| crystal | case | theory | remark | A_iso(¹³⁹La) [MHz] | anisotropic ¹³⁹La hyperfine coupling constant b (A∥ = a + 2b) [MHz] |
|---|---|---|---|---|---|
| hexagonal La2O3 | Al substituting for La (Al(La)), charge -1, spin 1/2, about Cs symmetry, nucleus: La with 7 O at 2.37 to 2.83 Å, 3.9 Å from the atom with the most spin | r2SCAN on HSE06 geometries | hardly checked against measurements for such a metal; the cell is far too small for this state; the orbital term is left out, and may be large; the isotropic part lacks core polarization | -9.37 | 3.43 |